Simulation summary

Ag [Fm-3m], unsupported (100) film with a thickness of 0.62 nm, made, 3 atomic layers; r²SCAN (remark: not checked against measurements); excess energy with respect to bulk at 0 K 0.357 eV atom⁻¹; (E − E_bulk)/A at 0 K (A the nominal surface area) 1.02 J/m²
TaN [P-6m2], unsupported nanowire of diameter 0.75 nm with its axis along [2-1-10], made, 12 atoms per repeat, as Ta6N6; r²SCAN (remark: not checked against measurements; magnetic here, unlike the bulk, perhaps spuriously); excess energy with respect to bulk at 0 K 1.235 eV atom⁻¹; (E − E_bulk)/A at 0 K (A the nominal surface area) 3.44 J/m²
Cu [Fm-3m], unsupported (100) film with a thickness of 0.18 nm, made, 1 atomic layer; RPBE on rescaled r2SCAN geometries (remark: not checked against measurements); excess energy with respect to bulk at 0 K 1.021 eV atom⁻¹; (E − E_bulk)/A at 0 K (A the nominal surface area) 1.21 J/m²
PtSi [Pnma], unsupported nanowire of diameter 0.74 nm with its axis along [100], made, 16 atoms per repeat, as Pt8Si8; RPBE on rescaled r2SCAN geometries (remark: not checked against measurements; partly reconstructed from the ideal cut); excess energy with respect to bulk at 0 K 0.616 eV atom⁻¹; (E − E_bulk)/A at 0 K (A the nominal surface area) 1.18 J/m²
Mo [Im-3m], unsupported (111) film with a thickness of 3 nm, made, 33 atomic layers; r²SCAN (remark: not checked against measurements); excess energy with respect to bulk at 0 K 0.210 eV atom⁻¹; (E − E_bulk)/A at 0 K (A the nominal surface area) 3.23 J/m²
RhAl [Pm-3m], unsupported (110) film with a thickness of 1.89 nm, made, 9 atomic layers; RPBE on rescaled r2SCAN geometries (remark: not checked against measurements); excess energy with respect to bulk at 0 K 0.143 eV atom⁻¹; (E − E_bulk)/A at 0 K (A the nominal surface area) 1.60 J/m²
Pt [Fm-3m], free-standing 0.86 nm diameter [100] nanowire, 15 atoms per repeat; GGA-PBEsol (remark: not checked against measurements); excess energy with respect to bulk at 0 K 1.086 eV atom⁻¹; (E − E_bulk)/A at 0 K (A the nominal surface area) 2.48 J/m²
NbP [I41md], unsupported nanowire of diameter 0.42 nm with its axis along [110], made, 4 atoms per repeat, as Nb2P2; r²SCAN (remark: not checked against measurements; the relaxation wasn't fully converged; magnetic here, unlike the bulk, perhaps spuriously); excess energy with respect to bulk at 0 K 1.864 eV atom⁻¹; (E − E_bulk)/A at 0 K (A the nominal surface area) 1.93 J/m²
W [Im-3m], unsupported nanowire of diameter 1.28 nm with its axis along [110], made, 36 atoms per repeat; r²SCAN (remark: not checked against measurements; magnetic here, unlike the bulk, perhaps spuriously); excess energy with respect to bulk at 0 K 1.229 eV atom⁻¹; (E − E_bulk)/A at 0 K (A the nominal surface area) 3.94 J/m²
Ta [Im-3m], unsupported (110) film with a thickness of 0.47 nm, made, 2 atomic layers; r²SCAN (remark: not checked against measurements); excess energy with respect to bulk at 0 K 1.245 eV atom⁻¹; (E − E_bulk)/A at 0 K (A the nominal surface area) 2.58 J/m²
Al [Fm-3m], unsupported (111) film with a thickness of 0.69 nm, made, 3 atomic layers; RPBE on rescaled r2SCAN geometries (remark: not checked against measurements); excess energy with respect to bulk at 0 K 0.212 eV atom⁻¹; (E − E_bulk)/A at 0 K (A the nominal surface area) 0.71 J/m²
WC [P-6m2], unsupported (0001) film with a thickness of 4.97 nm, made, 35 atomic layers, both faces W-terminated; PBEsol on rescaled r2SCAN geometries (remark: not checked against measurements); energy ΔE above the bulk crystal at T = 0 K with W metal as the reservoir for atoms in excess of stoichiometry 0.094 eV atom⁻¹; excess energy normalised by nominal surface area (T = 0 K, extra atoms referred to tungsten metal) 3.63 J/m²
TiSi [Pnma], free-standing 1.3 nm thick (100) film, 16 atomic layers, both faces Ti-terminated and cut 0.86 Å above the next Si layer; PBEsol on rescaled r2SCAN geometries (remark: not checked against measurements); excess energy with respect to bulk at 0 K 0.366 eV atom⁻¹; (E − E_bulk)/A at 0 K (A the nominal surface area) 2.61 J/m²
Os [P63/mmc], unsupported (10-10) film with a thickness of 0.71 nm, made, 6 atomic layers, both faces Os-terminated and cut 0.79 Å above the next layer; r²SCAN (remark: not checked against measurements; magnetic here, unlike the bulk, perhaps spuriously); excess energy with respect to bulk at 0 K 0.892 eV atom⁻¹; (E − E_bulk)/A at 0 K (A the nominal surface area) 3.62 J/m²
Ru [P63/mmc], unsupported (0001) film with a thickness of 0.85 nm, made, 4 atomic layers; RPBE on rescaled r2SCAN geometries (remark: not checked against measurements); excess energy with respect to bulk at 0 K 0.490 eV atom⁻¹; (E − E_bulk)/A at 0 K (A the nominal surface area) 2.42 J/m²
NiSi2 [Fm-3m], unsupported (111) film with a thickness of 4.04 nm, made, 39 atomic layers, both faces Si-terminated and cut 0.78 Å above the next Ni layer; PBEsol on rescaled r2SCAN geometries (remark: not checked against measurements); excess energy with respect to bulk at 0 K 0.050 eV atom⁻¹; (E − E_bulk)/A at 0 K (A the nominal surface area) 1.23 J/m²